{"compound": "stannite Cu₂GeTe₄Zn", "system": "biaxially strained by +0.8% in the (001) plane", "method": "DFT-LDA", "remark": "doubtful", "electronic density of states near the Fermi level (within about 0.2 eV) [states/eV per atom]": 0.087}
{"compound": "alpha-Mg", "system": "at a pressure of 2 GPa", "method": "SCAN", "remark": "without LO-TO splitting", "highest-frequency Γ mode without LO–TO splitting [1/cm]": 273, "measured": "Mg (hcp, P63/mmc) at ambient pressure: highest zone-centre phonon = 7.23 THz (290 K, Γ3+ mode, from force-constant fit to measured phonon data)"}
{"compound": "AgB₂CoY", "space_group": "I-4m2", "method": "PET-OMat-S (machine-learned potential)", "shear modulus (VRH average) [GPa]": 74.94, "E_VRH [GPa]": 192.9, "C11 [GPa]": 205.7, "C12 [GPa]": 133.0, "C13 [GPa]": 104.2, "C33 [GPa]": 266.0}
{"compound": "AuGaS₂", "space_group": "P3m1", "method": "PBE+D3(BJ)", "formation energy [eV atom⁻¹]": -0.1}
{"compound": "full-Heusler Fe₂SnTi", "system": "biaxially strained by -2.4% in the (001) plane", "method": "DFT (r2SCAN)", "E_strained − E_unstrained [meV atom⁻¹]": 21.41, "mean biaxial stress (tension positive) [GPa]": -10.62}
{"compound": "Hf₂NbO₈Zr", "space_group": "Pmm2", "system": "-1.5% axial strain in the [100] direction", "method": "DFT-LDA", "remark": "doubtful", "electronic density of states near the Fermi level (within about 0.4 eV) [states/eV per atom]": 0.259}
{"compound": "rock-salt AlSb", "method": "DFT (PBE)", "formation energy [eV atom⁻¹]": 0.0, "measured": "AlSb (zincblende, F-43m): formation enthalpy = -50.4 kJ/mol (298.15 K)"}
{"compound": "BiCl₃", "system": "atomically thin sheet, +0.8% in-plane uniaxial strain perpendicular to the shortest lattice vector", "method": "DFT (PBE)", "average nearest-neighbour interatomic distance [Å]": 2.752, "thickness t measured between outermost atomic centres [Å]": 3.135, "minimum first-shell coordination distance d_min of Cl [Å]": 2.751, "d_max from Cl to its first coordination shell [Å]": 2.754, "in-plane strain perpendicular to the loading direction [%]": -0.473}
{"compound": "As₂CsO₈V", "space_group": "C2/m", "method": "DFT (r2SCAN)", "net magnetic moment μ [μ_B/atom]": 0.0}
{"compound": "Bi₄GeTe₇", "space_group": "P-3m1", "system": "at a pressure of 1 GPa", "method": "rev-vdW-DF2", "unit cell dimension a [Å]": 4.359, "c-axis length [Å]": 23.69, "volumetric mass density [g cm⁻³]": 7.675, "average nearest-neighbour interatomic distance [Å]": 3.068, "minimum first-shell coordination distance d_min of Ge [Å]": 3.002, "d_max from Ge to its first coordination shell [Å]": 3.002, "measured": "Bi4GeTe7 (trigonal, P-3m1) at ambient pressure: a = 4.351 Å, density = 7.638 g/cm³ (from X-ray cell)"}
{"compound": "BiMnO₃", "space_group": "P4mm", "method": "SevenNet-l3i5 (machine-learned potential)", "remark": "doubtful: it includes the strain energy of another functional's geometry", "energy difference ΔE with respect to the R3m phase [meV atom⁻¹]": 30.35}
{"compound": "As₂Ga₇N₂P₃", "space_group": "Cm", "method": "DFT-LDA", "volume per atom [Å3/atom]": 18}